DFT results

With hybrid DFT (HSE06), we obtain for K3Na3MnCl8 (#166) a highest Mn on-site moment magnitude within atom-centered spheres of 4.54 μB.